Calculations on Br substituting for Se (Br_Se) in NaDySe2 (R-3m, #166) (in the growth that favours it most) with r²SCAN+rVV10 with HSE06 band edges yield a formation energy (EF = Eg/2) of -0.44 eV. With r2SCAN, we obtain for La2Mn2O3Se2(101) surface (I4/mmm, #139) (La-terminated, with O beneath, from the bulk band edges) an ionization energy of 2.89 eV. Calculations on Mo2AlC(0001) surface (R3m, #160) (Mo-terminated, with C, Mo and Al beneath) with r2SCAN yield a work function φ of 4.67 eV. With r²SCAN with HSE06 band edges, we obtain for Li on Sr's site in SrMgB2O5 (P21/c) (remark: further charges may be stable) a number of singly occupied orbitals in the 0 charge state of 1 and a number of singly occupied orbitals in the -1 charge state of 0.00.